r2SCAN+rVV10 gives the reaction PH3(g) + H* → PH2* + H2(g) (exchange with a surface group; the molecule's H atom bonds to the surface group's H atom, and the rest of the molecule stays on the surface) at a surface P atom on H-covered GaP(001)-2×2 (one H on each dimer, 1.18 nm² cell) (remark: not checked against measurements) an adsorption energy of the reactant before it reacts (negative values mean binding) of -0.31 eV, a net reaction energy including product desorption, from separated reactants to separated products of 0.39 eV, a reaction energy ΔE, separated reactants → adsorbed products (before desorption) of 0.35 eV and an E_des of the gaseous product of 0.04 eV.
r2SCAN+rVV10//rev-vdW-DF2 predicts that the reaction Rh(EtCp)(CO)2(g) + 41/2 H2O2(g) → Rh(s) + 9 CO2(g) + 25 H2O(g) (remark: this method missed its lab check, putting depositions too far uphill) has a ΔE_rxn (electronic) of -66.19 eV, a reaction Gibbs energy at 200 °C with all gaseous species at partial pressures of 1 bar of -74.43 eV, a reaction Gibbs energy at 300 °C with all gaseous species at partial pressures of 1 bar of -76.06 eV and a reaction Gibbs energy at 400 °C with all gaseous species at partial pressures of 1 bar of -77.65 eV.